DFT results

cyclo[C(CH2CH3)(O)CHCHCHCHCH] adsorbed on Ru(0001) by rev-vdW-DF2 => net Bader charge of the adsorbate -0.78 e, adsorption-induced work function shift Δφ for a surface area of 1.02 nm² per adsorbate -0.89 eV, highest-frequency harmonic mode of the adsorbate 3052 cm-1
CH3CCHC adsorbed on Al-terminated θ-CuAl2(001) by rev-vdW-DF2 (remark: the surface itself rearranges) => net Bader charge of the adsorbate -2.71 e, adsorption-induced work function shift Δφ for a surface area of 1.46 nm² per adsorbate 0.06 eV, highest-frequency harmonic mode of the adsorbate 2963 cm-1
EtI adsorbed on β-Si3N4(0001) with 6.0 F and 6.0 NH per nm², molecular adsorption, coverage 0.67 nm⁻² by r²SCAN+rVV10 => net Bader charge of the adsorbate 0.06 e, adsorbate-induced shift of the vacuum level -0.20 eV
Rh(acac)(cod) adsorbed on Rh(111) precovered with 3.8 NH per nm², 1.57 nm² cell, acac: acetylacetonate, cod: 1,5-cyclooctadiene by rev-vdW-DF2 => net Bader charge of the adsorbate -0.49 e, adsorption-induced work function shift Δφ -0.62 eV, highest-frequency harmonic mode of the adsorbate 3040 cm-1
CH3C(CH2)NCCHN on Ni-terminated δ-Ni2Si(100), indexed with b < a < c by rev-vdW-DF2 => net Bader charge of the adsorbate -1.10 e, adsorption-induced work function shift Δφ for a surface area of 1.05 nm² per adsorbate -0.45 eV, highest-frequency harmonic mode of the adsorbate 3108 cm-1
CH2C(CH2)NH adsorbed on Ni/Si-terminated NiSi(010) (axes b < a < c) by rev-vdW-DF2 => net Bader charge of the adsorbate -1.27 e, adsorption-induced work function shift Δφ for a surface area of 1.16 nm² per adsorbate -0.44 eV, highest-frequency harmonic mode of the adsorbate 3356 cm-1
SiMe3(NMe2) adsorbed on Ir(111), with a quarter layer of O in fcc hollows (2×2), molecular adsorption, coverage 0.98 nm⁻² by r²SCAN+rVV10 (remark: at best metastable, as a reacted form is lower in r2SCAN+rVV10) => net Bader charge of the adsorbate 0.35 e, ΔWF on adsorption -1.41 eV
SiF4 adsorbed at the a-Al2O3 surface with an F density of 7.2 per nm², molecular adsorption, coverage 0.90 nm⁻² by r²SCAN+rVV10 (remark: one small patch, and a learned potential made the glass; the surface is metastable, as it has a lower form; at best metastable, as a reacted form is lower in r2SCAN+rVV10; a bond of the surface opens) => net Bader charge of the adsorbate -0.13 e, adsorbate-induced shift of the vacuum level 0.08 eV
atomic Br adsorbed on Si-terminated tetragonal MoSi2(112) precovered with 12.1 O per nm², 1.24 nm² cell by rev-vdW-DF2 (remark: the surface itself rearranges; the layer has a lower arrangement that the search missed; may include a further rebuilding of the surface) => net Bader charge of the adsorbate -0.63 e, adsorption-induced work function shift Δφ 0.18 eV, highest-frequency harmonic mode of the adsorbate 200 cm-1
atomic Cl adsorbed on bare TiN(111), ending in Ti, adsorbate density 1.08 nm^-2 by r²SCAN+rVV10 (remark: the slab's magnetism is unchecked; the slab's magnetism is probably much exaggerated) => net Bader charge of the adsorbate -0.81 e, ΔWF on adsorption -0.11 eV, adsorbate magnetic moment, Hirshfeld spin analysis, magnitude 0.10 μB
HF adsorbed on amorphous SiO2 with 4.1 OH per nm², coverage 0.69 per nm², intact by r²SCAN+rVV10 (remark: one small patch, and a learned potential made the glass; the surface is metastable, as it has a lower form) => net Bader charge of the adsorbate -0.03 e, adsorbate-induced shift of the vacuum level 0.10 eV
EtI adsorbed on bare θ-TaN(0001), ending in Ta, molecular adsorption, coverage 1.12 nm⁻² by r²SCAN+rVV10 (remark: the surface is metastable, as it has a lower form; at best metastable, as a reacted form is lower in r2SCAN+rVV10) => net Bader charge of the adsorbate -0.28 e, ΔWF on adsorption -1.13 eV
MoO2(NH2)Cl2 on β-Mo2N(001) with both Mo and N atoms in the terminating layer by rev-vdW-DF2 => net Bader charge of the adsorbate -1.62 e, adsorption-induced work function shift Δφ for a surface area of 1.08 nm² per adsorbate 1.33 eV, highest-frequency harmonic mode of the adsorbate 3446 cm-1
surface-bound Si2 on silicon-terminated TaSi2(10-12) by rev-vdW-DF2 (remark: the surface itself rearranges) => net Bader charge of the adsorbate -0.23 e, adsorption-induced work function shift Δφ for a surface area of 1.53 nm² per adsorbate 0.00 eV, highest-frequency harmonic mode of the adsorbate 430 cm-1
cyclo[C(C)CHCHCHCHCH] surface species on molybdenum (110) by rev-vdW-DF2 => net Bader charge of the adsorbate -1.76 e, adsorption-induced work function shift Δφ for a surface area of 1.12 nm² per adsorbate -0.46 eV, highest-frequency harmonic mode of the adsorbate 3077 cm-1
trifluoroacetylacetone (enol) adsorbed on bare Co(0001), coverage 1.19 per nm², intact by r²SCAN+rVV10 => net Bader charge of the adsorbate -1.02 e, ΔWF on adsorption -0.76 eV, adsorbate magnetic moment, Hirshfeld spin analysis, magnitude 0.10 μB
CH3CHCHC adsorbed on Al-terminated RuAl(100) by rev-vdW-DF2 => net Bader charge of the adsorbate -2.05 e, adsorption-induced work function shift Δφ for a surface area of 1.07 nm² per adsorbate 0.27 eV, highest-frequency harmonic mode of the adsorbate 2964 cm-1
WCl6 adsorbed on a bare TiSi2 (C54) (001) slab, molecular adsorption, coverage 0.64 nm⁻² by r²SCAN+rVV10 (remark: the thin slab distorts; the surface is metastable, as it has a lower form; at best metastable, as a reacted form is lower in r2SCAN+rVV10) => net Bader charge of the adsorbate -1.49 e, ΔWF on adsorption 1.47 eV, adsorbate magnetic moment, Hirshfeld spin analysis, magnitude 2.04 μB
Si(100)-(2×1) with one OH and one H on each dimer (OH all on the same side of the row) and adsorbed SiH3, molecular adsorption, coverage 0.85 nm⁻² by r²SCAN+rVV10 (remark: at best metastable, as a reacted form is lower in r2SCAN+rVV10; a bond of the surface opens) => net Bader charge of the adsorbate -0.04 e, adsorbate-induced shift of the vacuum level 0.04 eV, adsorbate magnetic moment, Hirshfeld spin analysis, magnitude 0.10 μB
TiCpCl2 adsorbed on Al-terminated Al3Ti(110) by rev-vdW-DF2 => net Bader charge of the adsorbate -0.74 e, adsorption-induced work function shift Δφ for a surface area of 1.4 nm² per adsorbate -0.19 eV, highest-frequency harmonic mode of the adsorbate 3162 cm-1
CHOH on Si-terminated MnP-type RhSi(011), axes b < a < c by rev-vdW-DF2 => net Bader charge of the adsorbate -0.61 e, adsorption-induced work function shift Δφ for a surface area of 1.58 nm² per adsorbate 0.03 eV, highest-frequency harmonic mode of the adsorbate 3356 cm-1
BF3 on the fluorinated (001) surface of monoclinic HfO2 carrying 7.6 bridging F atoms per nm², molecular adsorption, coverage 0.95 nm⁻² by r²SCAN+rVV10 (remark: one of several forms of this termination; the surface is metastable, as it has a lower form) => net Bader charge of the adsorbate 0.01 e, adsorbate-induced shift of the vacuum level 0.44 eV